InGaZnO4 in a low-density amorphous state at 4.75 g/cm³, Zn atom (neighbours O at 1.91, 1.93, 2.00 and 2.02 Å; nearest metal Ga at 2.75 Å; 4.55 Å from the defect) at an O vacancy (charge +1; the missing O was bonded to 2 In and 1 Ga; nearest metals Ga at 1.8 Å, In at 2.1 Å, Zn at 3.3 Å, In at 3.5 Å and In at 3.7 Å)
functional: r2SCAN
remark: not checked against measurements; a learned potential made the glass; the isotropic part lacks core polarization; this form is never the stable one in HSE06
isotropic ⁶⁷Zn hyperfine coupling constant: 17.5 MHz
⁶⁷Zn hyperfine coupling Axx (smallest-magnitude principal value): 15.7 MHz
⁶⁷Zn hyperfine principal value (intermediate in magnitude): 17.2 MHz
⁶⁷Zn hyperfine coupling Azz (largest-magnitude principal value): 19.6 MHz